DFT results

Crystal	Symmetry	Case	Method	Remark	Result
4H-SiC	P63mc	Ga on Si's site next to Mg on Si's site, 4H polytype, charge 0, spin 3/2, on the hexagonal site of Si and the quasi-cubic site of Si, about Cs symmetry, nucleus: Mg with 4 C at 2.08 to 2.17 Å, part of the defect, 2.08 Å from the atom with the most spin	HSE	-	²⁵Mg quadrupolar coupling constant CQ -3.18 MHz; η_EFG 0.69; spin density integrated over the atom's Voronoi cell 0.149 electrons; s-orbital spin population in the atom's PAW sphere -0.011 electrons; PAW-sphere p spin population of the atom 0.056 electrons; d-orbital spin population in the atom's PAW sphere 0.021 electrons
MgO	Fm-3m	Al on Mg's site next to B on Mg's site, charge +1, spin 1/2, about Cs symmetry, nucleus: Mg with 6 O at 2.04 to 2.12 Å and 1 B at 2.53 Å, 2.53 Å from the atom with the most spin	PBEsol on HSE06 geometries	-	²⁵Mg quadrupolar coupling constant CQ -1.13 MHz; spin density integrated over the atom's Voronoi cell 0.009 electrons
zinc blende GaP	F-43m	V_P-Mg_Ga associate, charge +1, spin 1/2, about C3v symmetry, nucleus: Mg with 3 P at 2.46 Å, part of the defect, 3.95 Å from the atom with the most spin	DD-PBE0 on HSE06 geometries	this charge is never the stable one	²⁵Mg quadrupolar coupling constant CQ 17.8 MHz; spin density integrated over the atom's Voronoi cell 0.140 electrons
rutile (TiO2)	-	V_O-Mg_Ti associate, charge +1, spin 1/2, about C1 symmetry, nucleus: Mg with 5 O at 1.95 to 2.02 Å, part of the defect, 2.0 Å from the atom with the most spin	HSE	this charge is never the stable one	²⁵Mg quadrupolar coupling constant CQ 11.1 MHz; η_EFG 0.16; spin density integrated over the atom's Voronoi cell -0.005 electrons; s-orbital spin population in the atom's PAW sphere -0.001 electrons; PAW-sphere p spin population of the atom -0.002 electrons
HfO2	Pca21	C on O's site next to Mg on Hf's site, charge +1, spin 1/2, on the O site with 3 Hf at a mean 2.10 Å, about C1 symmetry, nucleus: Mg with 6 O at 1.96 to 2.34 Å and 1 C at 2.22 Å, part of the defect, 2.22 Å from the atom with the most spin	r²SCAN on HSE06 geometries	the electron may be partly the host's own; the sign means little, as η is near 1	²⁵Mg quadrupolar coupling constant CQ -8.61 MHz
bixbyite In2O3	Ia-3	Ga on In's site next to Mg on In's site, charge 0, spin 1/2, on the In site with 6 O at a mean 2.18 Å and the In site with 6 O at a mean 2.19 Å, about C1 symmetry, nucleus: Mg with 6 O at 2.09 to 2.19 Å, part of the defect, 2.15 Å from the atom with the most spin	r²SCAN on HSE06 geometries	a lower, rearranged state exists	²⁵Mg quadrupolar coupling constant CQ -4.15 MHz; spin density integrated over the atom's Voronoi cell -0.007 electrons
β-Ga2O3	C2/m	Cl on O's site next to Mg on Ga's site, charge +1, spin 1/2, on the O site with 3 Ga at a mean 1.91 Å and the Ga site with 6 O at a mean 2.00 Å, about C1 symmetry, nucleus: Mg with 5 O at 1.95 to 2.17 Å and 1 Cl at 2.40 Å, part of the defect, 2.17 Å from the atom with the most spin	DD-PBE0 on HSE06 geometries	the sign means little, as η is near 1	²⁵Mg quadrupolar coupling constant CQ 8.62 MHz
wurtzite GaN	-	Mg_Ga-F_N associate, charge 0, spin 1/2, about C1 symmetry, nucleus: Mg with 1 F at 1.99 Å and 3 N at 2.01 to 2.02 Å, part of the defect, 3.32 Å from the atom with the most spin	r²SCAN on HSE06 geometries	this charge is never the stable one	²⁵Mg quadrupolar coupling constant CQ 15.8 MHz; spin density integrated over the atom's Voronoi cell 0.025 electrons
wurtzite AlN	P6_3mc	V_N-Mg_Al associate, charge -1, spin 1/2, about Cs symmetry, nucleus: Mg with 3 N at 2.03 to 2.07 Å, part of the defect, 3.0 Å from the atom with the most spin	r²SCAN on HSE06 geometries	-	²⁵Mg quadrupolar coupling constant CQ 9.97 MHz; spin density integrated over the atom's Voronoi cell 0.056 electrons
beta-Si3N4	-	Mg_Si-B_Si associate, charge 0, spin 1/2, about C1 symmetry, nucleus: Mg with 4 N at 1.90 to 2.06 Å, part of the defect, 2.06 Å from the atom with the most spin	r²SCAN on HSE06 geometries	-	²⁵Mg quadrupolar coupling constant CQ 17.2 MHz; spin density integrated over the atom's Voronoi cell 0.002 electrons
low quartz (SiO2)	-	Cu_i-Mg_Si associate, charge +2, spin 3/2, about C1 symmetry, nucleus: Mg with 4 O at 1.91 to 1.95 Å, part of the defect, 1.95 Å from the atom with the most spin	HSE	the sign means little, as η is near 1	²⁵Mg quadrupolar coupling constant CQ -7.36 MHz; η_EFG 0.90
cubic C	Fd-3m	V_C-Mg_C associate, charge -1, spin 3/2, about C2h symmetry, nucleus: Mg with 6 C at 2.06 to 2.09 Å, part of the defect, 2.08 Å from the atom with the most spin	DD-PBE0 on HSE06 geometries	the ground state is unsure	²⁵Mg quadrupolar coupling constant CQ 24.8 MHz; spin density integrated over the atom's Voronoi cell 0.115 electrons